DFT results

Formula & Space group & Case & Method & Remark & Result \\
\hline
Mg$_2$SiO$_4$ & P-3m1 & indium-on-silicon substitution ($\mathrm{In_{Si}}$), x_In = 12.5% & DFT-PBEsol & - & net spin magnetization integrated over the cell 0.987 μB; maximum atom-resolved spin moment 0.183 μB \\
Zr$_3$NbBi & - & (001) film, approximately 11 Å thick, indexed in the ordered unit cell, with Sb on the outermost Bi sites & WC & - & density of states N(E) averaged over approximately E$_F$ ± 0.2 eV 1.302 states/eV per atom \\
PbClBr(110) & Pnma & 7.8 Å thin film & DFT-PBEsol & - & E$_{vac}$ − E$_{VBM}$ 6.66 eV \\
ordered Hg$_{0.5}$Zn$_{0.5}$S(010) & Cm & 5.9 Å thin film & GAM & - & E$_{vac}$ − E$_{CBM}$ 4.14 eV \\
ordered In$_{0.75}$Al$_{0.25}$P$_{0.25}$Sb$_{0.75}$ & Pmm2 & neutral interstitial phosphorus ($\mathrm{P_{i}}$), periodic cell with 32 atoms & r²SCAN+rVV10 & - & net spin magnetization integrated over the cell 1 μB; maximum atom-resolved spin moment 0.216 μB \\
Fe$_2$CoGa & P4/mmm & neutral nitrogen interstitial defect ($\mathrm{N_{i}}$), periodic cell with 32 atoms & DFT-HSE06 & - & net spin magnetization integrated over the cell 59.7 μB; maximum atom-resolved spin moment 3.086 μB \\
Sc6SnSe5 & C2/m & Al substituting for Sc (site 1 of 2), 1 in 24 & DFT-HSE06 & doubtful: it includes the strain energy of another functional's geometry & substitution energy 2.39 eV \\
Y3Au4Ga2 & C2/m & - & DFT-r2SCAN & - & theoretical bandgap 0.00 eV \\
TaWN$_2$(010) & Cmc2$_1$ & 8.7 Å thin film & r²SCAN+D3(BJ) & - & density of states N(E) averaged over approximately E$_F$ ± 0.2 eV 0.315 states/eV per atom \\
Co$_2$PdNi & P-6m2 & neutral nickel vacancy ($\mathrm{V_{Ni}}$), 36-atom supercell, referenced to the pure elements & SevenNet-l3i5 (machine-learned potential) & - & ΔE$_f$ 1.70 eV \\
ordered In$_{0.875}$Ga$_{0.125}$As$_{0.125}$Sb$_{0.875}$ & Cm & sulfur-on-antimony substitution ($\mathrm{S_{Sb}}$) (site 1 of 7), 1 in every 21 substituted & SG4 & - & theoretical gap between the highest occupied and lowest unoccupied levels 0.000 eV \\
Ba$_2$LiAg$_3$Ge$_4$ & P-4m2 & - & SCAN & - & density of states N(E) averaged over approximately E$_F$ ± 0.4 eV 0.495 states/eV per atom \\
LiCa$_2$NTe & C2/m & - & DFT-HSE06 & doubtful: a label or description may not fit the structure that was computed & a 6.906 angstrom; b 6.905 angstrom \\
YAu6Al & C2/m & (010) surface, 8.6 Å film & DFT-PBEsol & doubtful & density of states N(E) averaged over approximately E$_F$ ± 0.2 eV 0.371 states/eV per atom \\
Ta$_{10}$Ge$_7$(10-10) & P-31m & 13.4 Å thin film & optB88-vdW & - & electron work function 4.85 eV \\
ZrRhAs(110) & F-43m & 10.7 Å thin film & r²SCAN+rVV10 & doubtful: it includes the strain energy of another functional's geometry & surface energy 2.04 J/m2 \\